First-principles data

Compound; System; Functional; Remark; Share of the VBM partial charge density in layer 6 from the bottom [%]; CBM at 0.53 of Γ→K vs. vacuum (top surface) [eV]; Layer-projected weight of the conduction band minimum (CBM) on layer 1 from the bottom [%]; Layer-projected weight of the conduction band minimum (CBM) on layer 2 from the bottom [%]; Layer-projected weight of the conduction band minimum (CBM) on layer 3 from the bottom [%]; Layer-projected weight of the conduction band minimum (CBM) on layer 4 from the bottom [%]
AbA CaC AbA CaC AbA BcB-stacked 6-layer WS₂; site order: bottom to top, uppercase = anion; rev-vdW-DF2 with spin-orbit coupling; not checked against measurements; 7; -4.495; 7; 23; 24; 31